Simulation summary

ZnMnF6 (#148) | PBEsol+U+SOC | largest spin moment on one atom 2.957 μB | largest orbital moment on one atom, in size 0.027 μB
HfPtCuIn (F-43m) | r2SCAN meta-GGA | volume 16.9 Å³/atom
HfNb3CN3 (#156), lattice parameters set to HfZr3CN3 values | HISS+SOC | density of states within about 0.2 eV of the Fermi level 0.246 states/eV per atom
Lu2Pd2PBiO2 (P4mm) | optB88-vdW (remark: doubtful: it includes the strain energy of another functional's geometry) | formation energy -1.83 eV/atom
B4 MgSe, under uniaxial strain of -0.75% in the [11-20] direction | GGA-PBEsol | volume 26.1 Å³/atom
Ga6AsP2Sb3 (#12), lattice parameters set to In6AsP2Sb3 values | GGA-PBEsol | calculated band gap 0.00 eV
SrLa2AlO (#123) | GGA-PBEsol | bulk modulus 62 GPa
SnSi4Ge3C2 (#44) | PET-MAD-S 1.6 (machine-learned potential) | longitudinal speed of sound in a polycrystal 6.449 km/s | transverse speed of sound in a polycrystal 3.704 km/s | elastic Debye temperature 473.9 K